{"compound": "InAlP2 (P-4m2) with Sn on 6.25% of the Al sites (6.8×10²⁰ cm⁻³)", "system": "ordered alloy, periodic array of neutral dopants, at the undoped r2SCAN lattice, site symmetry -42m", "method": "DFT-r2SCAN", "remark": "not checked against measurements", "average Sn nearest-neighbor distance [Å]": 2.610, "distance of Sn from the ideal lattice position [Å]": 0.00, "spin magnetic moment per dopant atom [μ_B]": 0.93, "average nearest-neighbor distance of the replaced atom in the undoped crystal [Å]": 2.389}
{"compound": "rutile GeO2:Sn (P42/mnm) with Sn_Ge on 4.17% of Ge sites, 1.5×10²¹ cm⁻³", "system": "periodic array of neutral dopants, at the undoped r2SCAN lattice, site symmetry mmm", "method": "DFT-r2SCAN", "remark": "not checked against measurements", "average Sn nearest-neighbor distance [Å]": 2.005, "smallest first-neighbour distance around tin [Å]": 2.003, "largest distance from Sn to a nearest neighbor [Å]": 2.009, "distance of Sn from the ideal lattice position [Å]": 0.00, "average nearest-neighbor distance of the replaced atom in the undoped crystal [Å]": 1.888}